Simulation summary

| Compound | Space group | Functional | Remark | Highest phonon wavenumber at q = 0 (without LO–TO splitting) [1/cm] |
|---|---|---|---|---|
| CdHgZnTe₃ (cadmium mercury zinc telluride) | Imm2 | GGA-PBEsol | without LO-TO splitting | 173 |